1. CaB<sub>12</sub>Sn (space group Fm-3m), nitrogen substitutional on boron, 1 of 48 replaced: HSE06 hybrid DFT theoretical widest gap near the Fermi level 0.376 eV, theoretical gap between filled and empty levels 0.000 eV